Calculated properties

crystal  space group  system  theory  remark  result
aqueous conversion of [Co(H3SiO4)(OH)(H2O)4] (octahedral, quartet, ligand bound by 1 O, protonated at O ×3) to [Co(H3SiO4)(OH)(H2O)3] (trigonal bipyramidal, quartet, ligand bound by 1 O, protonated at O ×3)  -  balanced by liquid water; ligand, in any protonation state: silicate  r2SCAN-D4/SMD//B3LYP-D4 with no outer waters  not checked against measurements  standard-state Gibbs free energy change (25 °C) 6.0 kJ mol⁻¹
H transfer from adsorbed CH₃OH to adsorbed acac, giving Hacac* + CH₃O*, on Mo(111)  -  Hacac: acetylacetone (enol), acac: acetylacetonate  RPBE//rev-vdW-DF2  the saddle has no imaginary mode on a rigid slab  activation energy relative to the separately adsorbed reactants 0.22 eV
h-BN  P63/mmc  interstitial Al  r2SCAN+rVV10  this charge state isn't settled  net atomic charge of Al from Bader analysis, defect charge state -2 2.28 e
the gas-phase reaction Al(N(CH3)2)Br2 → AlHBr2 + CH3NCH2  -  -  optB88-vdW//PBE0-D3(BJ)  the same calculation in ωB97M-V missed its lab check on main-group barriers; the saddle lies below the separated products  Eyring activation enthalpy at 298 K (single step) 144.6 kJ mol⁻¹
an O vacancy near the interface of amorphous HfO2 on amorphous InGa3Zn2O8  -  0.7 Å into the amorphous InGa3Zn2O8 from interface 2, total charge +2, reaction: H in the O vacancy + H on a nearby anion → the vacancy + H2  HISS  one path at one site in one model; not checked against measurements  energy of the transition state relative to the final state 0.21 eV
amorphous indium gallium oxide with an atomic In:Ga ratio of 1:2  -  O atom (neighbours Ga at 1.84 Å (which has 3 O), Ga at 1.89 Å (5 O), Ga at 1.90 Å (4 O); 2.74 Å from the defect) at an O vacancy (charge +1; the missing O was bonded to 2 In and 2 Ga; nearest metals Ga at 1.8 Å, In at 2.1 Å, In at 2.2 Å, Ga at 2.5 Å and Ga at 3.8 Å)  LAK on r2SCAN geometries  not checked against measurements; a learned potential made the glass; this form is never the stable one in HSE06  ¹⁷O isotropic hyperfine coupling constant -60.2 MHz; ¹⁷O HFC tensor principal value of least magnitude -49.1 MHz; ¹⁷O hyperfine principal value (intermediate in magnitude) -49.4 MHz; principal ¹⁷O HFCC (largest in magnitude) -82.2 MHz
monoclinic zirconium oxide  -  substitutional Zn on the Zr site, charge state -2, free-carrier scattering neglected, defect concentration 1 × 10²⁰ cm⁻³, directionally averaged  r2SCAN + T-matrix and Boltzmann transport  this method missed its lab check on dopants that give free carriers; the defect's scattering is probably a little low; the host's anharmonic force constants fit less well than usual  lattice contribution to thermal conductivity at 300 K including boundary scattering with Lb = 20 nm 4.47 W m-1 K-1; lattice contribution to thermal conductivity at 300 K including boundary scattering with Lb = 100 nm 6.15 W m-1 K-1; lattice contribution to thermal conductivity at 300 K including boundary scattering with Lb = 1000 nm 7.88 W m-1 K-1
P42/nmc HfO₂ containing 12.5 cation% Al, 6.25 cation% Si and compensating vacancies on 3.12% of O sites  -  fully relaxed, single Hf₂₆Al₄Si₂O₆₂ SQS  HSE06  not checked against measurements; the tetragonal cell is distorted, and is tetragonal only on average  calculated band gap Eg (counting any defect levels) 5.90 eV
the reaction CH3C(CH)CHC(CH3)CH2O* + O* → CH3C(C)CHC(CH3)CH2O* + OH* on Ru(0001)  -  -  RPBE//rev-vdW-DF2  not checked against measurements  surface reaction energy ΔE, each adsorbate in its own cell 0.29 eV
InAs (F-43m) with Y on 6.25% of the In sites (1.1×10²¹ cm⁻³)  -  periodic array of neutral dopants, at the undoped r2SCAN+rVV10 lattice, no spin-orbit coupling  TASK on r2SCAN geometries  not checked against measurements  number of free carriers per dopant atom in the host bands 0.00
elementary step CH₃C(CH₂)(CH₃)NH₂* + * → CH₃C(CH₂)CH₃* + NH₂* on Cu(111)  -  -  r2SCAN+rVV10//rev-vdW-DF2  not checked against measurements  surface reaction energy ΔE, each adsorbate in its own cell 0.04 eV
monoclinic hafnium dioxide  -  interstitial Ru  r2SCAN  the spin is unsure; a lower state may be missing  number of unpaired electrons in the -2 charge state 0.0; m_loc(Ru), q = +5, PAW-sphere projection 0.72 μ_B; m_loc(Ru), q = +4, PAW-sphere projection 1.41 μ_B; m_loc(Ru), q = +3, PAW-sphere projection 0.79 μ_B; m_loc(Ru), q = +1, PAW-sphere projection 0.86 μ_B
amorphous SiO2 with 4.1 Si-CH3 per nm²  -  reaction C-H* + RuO4 → C-(RuO4·H)*, 1.45 nm² cell, gas at 10 Pa  transition-state theory on rev-vdW-DF2//r2SCAN+rVV10  this method missed its lab check on sticking probabilities; a lower, reacted state exists; may include the release of crowding strain; one patch of a glass that a learned potential made; the product can fall back, so it assumes a further step that takes 1 s; the slab may have a lower form  log₁₀ of the net reaction rate per surface site (s⁻¹) at 150 °C, side reactions ignored -10.0; log₁₀ of the net reaction rate per surface site (s⁻¹) at 250 °C, side reactions ignored -8.1; log₁₀ of the net reaction rate per surface site (s⁻¹) at 350 °C, side reactions ignored -7.1; log₁₀ of the net reaction rate per surface site (s⁻¹) at 450 °C, side reactions ignored -7.6
formation of the TeOCl⁺/O⁻ ion pair in electron collisions with free TeO₂Cl molecules  -  -  CCSD(T)//ωB97X-D3(BJ)  not checked against measurements  thermodynamic threshold (T = 0 K) 9.96 eV
clean Si(001)-(2×1)  -  reaction Sn (adatom) + Si (top layer) → Sn (top layer) + Si (adatom) (an adatom's exchange into the top layer), surface supercell of 2.36 nm²  transition-state theory on RPBE//r2SCAN+rVV10  not checked against measurements; a bare dimer is flat rather than buckled in some state; a structure isn't fully relaxed; its electronic state is in doubt  log10 k (k in s⁻¹) at 400 °C 3.8; log10 k (k in s⁻¹) at 600 °C 5.9; log10 k (k in s⁻¹) at 800 °C 7.2; log10 k (k in s⁻¹) at 1000 °C 8.1
dissociative electron attachment to gas-phase SiOFBr yielding SiOBr⁻ + F  -  -  ωB97M-V//ωB97X-D3(BJ)  not checked against measurements  thermodynamic threshold (T = 0 K) 2.72 eV
TiN(001)/amorphous HfO₂/TiN(001) with an excess of 5.2 O atoms nm⁻²  -  N atom (bonded to 5 Ti at 2.04 to 2.15 Å; 3.5 Å from the defect's centre; in the electrode's outer plane) at Si on Hf's site (3.1 Å into the amorphous HfO2 from the electrode's outer plane) in a stack  LAK ΔSCF on r2SCAN geometries  atoms' shifts narrowly missed their lab check; one small model of the interface; the stack has a lower, rebuilt form  XPS binding energy of N 1s with respect to the Fermi level, calibrated to a single experimental line 396.29 eV; N 1s core-level shift relative to the mean binding energy inside the defect-free electrode -0.95 eV
silicon carbodiimide nitride (Si₂CN₄)  No. 41  substitutional P on the C site, μi = μi(pure element) for every species  r2SCAN with HSE06 band edges + a polaron self-interaction correction  not converged with the cell's size; not checked against measurements  formation energy ΔEf with the Fermi level at the center of the bandgap 0.63 eV; favored charge state for the Fermi level at the gap center 0.00 e
gas-phase electron-impact dissociative ionization Ir(NH₂)₃ + e⁻ → NH₂⁺ + Ir(NH₂)₂ + 2e⁻  -  -  CCSD(T)//ωB97X-D3(BJ)  not checked against measurements; includes a large, rough spin-orbit shift  thermodynamic threshold (T = 0 K) 14.48 eV
gaseous Mo(PH3)⁺  -  sextet, cation of: (phosphine)molybdenum  ωB97X-D3(BJ)  -  Mo partial atomic charge (Hirshfeld) 0.63 e; net Hirshfeld charge of the phosphine fragment 0.37 e; integrated spin density on the Mo atom (Hirshfeld partitioning) 4.81; Hirshfeld spin population on the PH₃ ligand 0.19
bare C54-TiSi₂(001) slab  -  reaction BuPO3H2 → O2P(OH)Bu* + H* (by O-H scission; BuPO3H2 = butylphosphonic acid), supercell area of 1.57 nm²  rev-vdW-DF2//r2SCAN+rVV10  not checked against measurements; other bonds change too; the slab has a lower form  energy change of reaction from isolated reactants to adsorbed products -2.33 eV
amorphous indium zinc oxide with an atomic In:Zn ratio of 1:2  -  Zn atom (bonded to 4 O; 2.47 Å from the defect) at interstitial H (charge +1; as a hydroxyl; nearest metals Zn at 2.5 Å, In at 2.5 Å, In at 2.7 Å, In at 2.7 Å and In at 2.8 Å)  LAK on r2SCAN geometries  such values missed their lab check; a learned potential made the glass  ⁶⁷Zn quadrupolar coupling constant C_Q -25.0 MHz
gaseous Pd(O2CH)⁻  -  singlet, rearranged, anion of: (formato)palladium  ωB97X-D3(BJ)  -  energy of zero-point vibrations 0.597 eV; lowest normal-mode frequency (harmonic) 86 cm-1; highest ν_harm 2787 cm-1
amorphous indium zinc oxide with an atomic In:Zn ratio of 1:5  -  Zn atom (bonded to 4 O; 3.96 Å from the defect) at an O vacancy holding one H (charge -1; as H on metal; the missing O was bonded to 4 Zn; nearest metals Zn at 1.8 Å, Zn at 1.9 Å, Zn at 2.2 Å, Zn at 2.8 Å and Zn at 3.4 Å)  HSE06 on r2SCAN geometries  such values missed their lab check; a learned potential made the glass; it may ionize in a larger cell; metals trap two of the electrons, and in HSE06 such forms are almost never as stable as charge +1  ⁶⁷Zn quadrupolar coupling constant C_Q -23.5 MHz